Calculated properties

4H-silicon carbide in No. 186, complex of a substitutional oxygen impurity at the carbon site and a carbon-on-silicon antisite, 4H polytype, charge 0, Cs symmetry; DFT-r2SCAN; ⟨d(C–C)⟩ over 3 C neighbors of the defect C 1.605 Å; ⟨d(O–Si)⟩ over 3 Si neighbors of the defect O 1.840 Å; total spin magnetic moment 0 μB